Simulation summary

At the DFT-r2SCAN level, Au7Pt [Fm-3m] (remark: metallic, and in good metals electrons carry most of the heat) shows an electronic thermal conductivity by Wiedemann Franz at 300 K of 200 W/(m K), a bulk over shear modulus of 6.24, a longitudinal sound speed of 3.27 km/s, a transverse sound speed of 1.19 km/s, a mean sound speed of 1.35 km/s, a Debye temperature of 156 K and a minimum lattice thermal conductivity of 0.47 W/(m K).